Simulation summary

Task: estimate the DFT-LDA result for IrKTeSe (C2/m, monoclinic) (remark: doubtful).
Answer: average electron effective mass 0.26 m_e

Q: What does vdW-DF-cx give for Ti$_{3}$Se$_{3}$S$_{2}$Te (Cm, monoclinic) (remark: doubtful: it includes the strain energy of another functional's geometry)?
A: The enthalpy of formation is -1.30 eV/atom.

Task: estimate the optB88-vdW result for a sheet of Sn4PtS8Se2 (Cm) (2 layers) (remark: doubtful: the reference from which the result counts may be unsound).
Answer: EA 5.49 eV

Q: What does r²SCAN give for ZnHg$_{2}$CdS$_{4}$(100) surface (I$\bar{4}$2m, tetragonal) (8.6 Å film)?
A: The IP is 6.45 eV.

Q: What does GGA-PBEsol give for LiUFe4P4 (Cmmm)?
A: The bulk modulus B is 189 GPa.

Q: What does GGA-PBEsol give for Ir$_{5}$Fe$_{4}$V$_{4}$(100) surface (I4/m, tetragonal) (14.1 Å film) (remark: doubtful)?
A: The ⟨d$_{NN}$⟩ is 2.429 Å, the slab thickness between the outermost nuclei is 13.71 Å and the shortest interatomic distance is 2.276 Å.

Q: What does r²SCAN give for Be substituting for Ga (next to 3 As and 1 P) in InGa3PAs3 (Pmm2) (1 in 12)?
A: The computed max. energy gap near E$_{F}$ is 1.103 eV and the computed HOMO-LUMO gap is 0.000 eV.

Task: estimate the PBEsol+D3 result for Cd$_{3}$Mg$_{2}$S$_{3}$Se$_{2}$(11$\bar{2}$0) surface (R3m, rhombohedral) (8.3 Å film).
Answer: EA 3.78 eV

Q: What does r2SCAN+rVV10 give for an ultrathin sheet of YHSe$_{2}$ (P2$_{1}$/m, monoclinic) (1 layer)?
A: The computed direct gap E$_{g}$,dir is 2.619 eV.

Q: What does HSE give for Cd substituting for Ca in Sr3Ca2Al5Sn (P-6m2) (16.7% Cd)?
A: The DOS within ~0.4 eV of E$_{F}$ is 0.351 states/eV per atom.

Q: What does MS-B86bl give for a (001) film of BaSnCuSe3 (about 9 Å thick (on the ordered crystal's own axes), with Te for the outermost Se)?
A: The DOS within ~0.2 eV of E$_{F}$ is 0.287 states/eV per atom.

Q: What does r²SCAN give for Rh substituting for Fe in FeSn2 (I4/mcm) (1 in 8) (remark: not the ground state)?
A: The substitution energy is -1.36 eV.

Q: What does HSE12+SOC give for the (110) surface of PtSi2 (Pnnm) (12.3 Å film)?
A: The DOS within ~0.2 eV of E$_{F}$ is 0.252 states/eV per atom.

Q: What does HSE give for the (010) surface of Sn5BiSe6 (C2/m) (6.2 Å film) (remark: doubtful: it includes the strain energy of another functional's geometry)?
A: The surface energy γ is 0.39 J m⁻².

Task: estimate the HSE result for ZrLaTe$_{3}$(001) surface (C2/m, monoclinic) (9.4 Å film).
Answer: work function φ 4.51 eV

Q: What does r²SCAN give for Ti4Ta2C5 (C2/m)?
A: The shortest interatomic distance is 2.067 Å.

Q: What does r²SCAN give for Ga$_{2}$BaSi$_{2}$(100) surface (Cmcm, orthorhombic) (6.4 Å film)?
A: The work function φ is 3.67 eV.

Q: What does r2SCAN+D3(BJ) give for a 2D sheet of WVS4 (Cm) (1L)?
A: The energy of cleavage is 0.50 J m⁻².

Task: estimate the r2SCAN+D4 result for a Ga dopant on a Cd site ($\mathrm{Ga_{Cd}}$) in CdCs$_{2}$S$_{2}$ (Ibam, orthorhombic) (1 in 6) (remark: doubtful: it includes the strain energy of another functional's geometry).
Answer: substitution energy 1.18 eV

Q: What does GGA-PBEsol give for VNb$_{2}$Si$_{2}$(101) surface (P4/mbm, tetragonal) (12.4 Å film)?
A: The surface energy γ is 2.73 J m⁻².

Task: estimate the PBEsol+D3(BJ) result for a Ge dopant on a Ga site ($\mathrm{Ge_{Ga}}$) in GaLiK$_{2}$F$_{6}$ (Fm$\bar{3}$m, cubic) (1 in 4).
Answer: total spin moment m$_{s}$ of the cell 1 μ_B and largest local magnetic moment (spin contribution) 0.299 μ_B

Task: estimate the HSE result for a neutral N-site vacancy ($\mathrm{V_{N}}$) (next to 3 Ga and 1 Y) in AlGa$_{6}$YN$_{8}$ (P$\bar{4}$2m, tetragonal) (32-atom cell, from the pure elements) (remark: doubtful: it includes the strain energy of another functional's geometry).
Answer: E$_{f}$ 3.06 eV

Q: What does r²SCAN give for a neutral P-site vacancy ($\mathrm{V_{P}}$) (next to 1 Al, 2 Ga and 1 P) in ordered Ga$_{0.5}$Al$_{0.5}$P (P2$_{1}$/m, monoclinic) (32-atom cell)?
A: The mean outward displacement of first-shell atoms from the defect site is -0.146 Å and the max. displacement of host atoms is 0.348 Å.

Task: estimate the MS-PBEl result for Ru$_{4}$CaBa$_{3}$O$_{12}$ (Amm2, orthorhombic) (remark: doubtful: it includes the strain energy of another functional's geometry).
Answer: enthalpy of formation -1.70 eV/atom